First-principles data

## Ba6Sr4Ac2Cu3O6N6 (space group Immm, orthorhombic)
DFT-r2SCAN results
surface energy of the lowest termination of the easiest face: 0.30 J/m²

## AcFe9Si4 (space group R-3m, rhombohedral)
DFT-r2SCAN results
surface energy of the lowest termination of the easiest face: 0.84 J/m²
work function of the lowest termination of the easiest face: 3.10 eV

## BaZr4Tc3Sb (space group Cmmm)
DFT-r2SCAN results
surface energy of the lowest termination of the easiest face: 0.11 J/m²
work function of the lowest termination of the easiest face: 1.88 eV

## BaLaPd2 (space group Pmmn, orthorhombic)
r2SCAN+rVV10 results
surface energy of the lowest termination of the easiest face: 0.38 J/m²
work function of the lowest termination of the easiest face: 2.02 eV

## Sc2Ti11Mo8Pt3B24 (space group Pmmm, orthorhombic), element: Pt
DFT-PBEsol results
surface energy of the lowest termination of the easiest face: 1.90 J/m²

## Ca3Mg2RuO3 (space group P4/nmm, tetragonal)
r2SCAN+rVV10 results
surface energy of the lowest termination of the easiest face: 0.95 J/m²

## La3Se2F2 (space group R-3m, rhombohedral)
DFT-r2SCAN results
surface energy of the lowest termination of the easiest face: 0.63 J/m²
work function of the lowest termination of the easiest face: 1.49 eV

## BaLa2PdPt2 (space group Cmcm, orthorhombic)
r2SCAN+rVV10 results
surface energy of the lowest termination of the easiest face: 0.37 J/m²
work function of the lowest termination of the easiest face: 1.94 eV